Computed values

HSE06 run on Al7BN8 (Cm, no. 8), substitutional Si on the Al site, an ordered alloy, on the 4b site with 4 N neighbours at a mean 1.88 Å (remark: this charge state isn't settled) finished: distance from the Si atom to its nearest neighbour, N (charge +1) = 1.70 Å, displacement of the Si atom from the lattice site (charge +1) = 0.12 Å, distance from the Si atom to its nearest neighbour, N (charge -1) = 1.74 Å, displacement of the Si atom from the lattice site (charge -1) = 0.04 Å
DD-RSH-CAM run on boron nitride (BN) (F-43m, no. 216), substitutional Si on the B site finished: distance from the Si atom to its nearest neighbour, N (charge +1) = 1.68 Å, displacement of the Si atom from the lattice site (charge +1) = 0.00 Å, distance from the Si atom to its nearest neighbour, N (charge -1) = 1.70 Å, displacement of the Si atom from the lattice site (charge -1) = 0.22 Å
DD-RSH-CAM run on Al7ScN8 (Cm, no. 8), substitutional Si on the N site, an ordered alloy, on the 2a site with 4 Al neighbours at a mean 1.94 Å finished: distance from the Si atom to its nearest neighbour, N (charge +7) = 1.66 Å, displacement of the Si atom from the lattice site (charge +7) = 2.41 Å, distance from the Si atom to its nearest neighbour, N (charge +5) = 1.76 Å, displacement of the Si atom from the lattice site (charge +5) = 1.54 Å, distance from the Si atom to its nearest neighbour, Al (charge +1) = 2.34 Å, displacement of the Si atom from the lattice site (charge +1) = 0.18 Å
DD-RSH-CAM run on Al7GaN8 (Cm, no. 8), substitutional Si on the Al site, an ordered alloy, on the 4b site with 4 N neighbours at a mean 1.89 Å finished: distance from the Si atom to its nearest neighbour, N (charge +1) = 1.77 Å, displacement of the Si atom from the lattice site (charge +1) = 0.01 Å
r²SCAN run on hexagonal gallium(III) nitride, substitutional Si on the N site finished: distance from the Si atom to its nearest neighbour, N (charge +5) = 1.88 Å, displacement of the Si atom from the lattice site (charge +5) = 1.17 Å, distance from the Si atom to its nearest neighbour, Ga (charge +2) = 2.31 Å, displacement of the Si atom from the lattice site (charge +2) = 0.13 Å, distance from the Si atom to its nearest neighbour, Ga (charge +1) = 2.23 Å, displacement of the Si atom from the lattice site (charge +1) = 0.10 Å
DD-RSH-CAM run on w-indium(III) nitride, substitutional Si on the In site finished: distance from the Si atom to its nearest neighbour, N (charge +1) = 1.80 Å, displacement of the Si atom from the lattice site (charge +1) = 0.01 Å
DD-RSH-CAM run on YAl3N4 (Cm), interstitial Si, an ordered alloy (remark: this charge state isn't settled) finished: distance from the Si atom to its nearest neighbour, N (charge -1) = 1.75 Å, distance from the Si atom to its nearest neighbour, N (charge -2) = 1.71 Å